Calculations on a Ru atom (in a molecule with no bond to the surface; bonded to 7 C) of intact adsorbed tricarbonyl(1,3-cyclohexadiene)ruthenium on hydroxylated α-Al2O3(0001) (15.3 bridging OH/nm²) (surface concentration Γ = 0.73 nm⁻²) with HSE06 ΔSCF on r²SCAN+rVV10 geometries (remark: its lab check passed, but had no case like this; its calibration, in a metal, may not carry over; less sure for a transition metal in a compound) yield a Ru 3d5/2 core ionization energy (relative to the vacuum level of the surface with no adsorbate, calibrated using one experimental peak) of 286.42 eV.

Calculations on a surface Ru atom (bonded to 9 Ru, and to O and C of the adsorbate; level with the adsorbate-free surface's top heavy atom; one of 4 alike) beside intact adsorbed dicobalt hexacarbonyl tert-butylacetylene on pristine Ru(0001) (surface concentration Γ = 0.63 nm⁻²) with PBEsol ΔSCF on r²SCAN+rVV10 geometries (remark: its lab check passed, but had no case like this; partly dissociated, with a bond stretched by over 18%) yield a Ru 3d5/2 BE (vs. E_F, one-point calibration to experiment) of 279.89 eV and a Ru 3d5/2 binding energy shift relative to the substrate peak of -0.10 eV.

With r²SCAN ΔSCF on r²SCAN+rVV10 geometries, we obtain for a Ru atom (bonded to 10 C) of intact adsorbed Ru(EtCp)2 on amorphous HfO2 with 6.7 F per nm² (coverage 0.84 per nm²) (remark: its lab check passed, but had no case like this; one small patch, and a learned potential made the glass; the surface is metastable, as it has a lower form; its calibration, in a metal, may not carry over; less sure for a transition metal in a compound) a Ru 3d5/2 core ionization energy (relative to the vacuum level of the surface with no adsorbate, calibrated using one experimental peak) of 285.70 eV.

With PBEsol ΔSCF on r²SCAN+rVV10 geometries, we obtain for a Ru atom (bonded to 4 O) of intact adsorbed RuO4 on pristine Al(111) (surface concentration Γ = 0.91 nm⁻²) (remark: its lab check passed, but had no case like this; its calibration, in a metal, may not carry over; at best metastable, as a reacted form is lower; less sure for a transition metal in a compound) a Ru 3d5/2 BE (vs. E_F, one-point calibration to experiment) of 281.78 eV.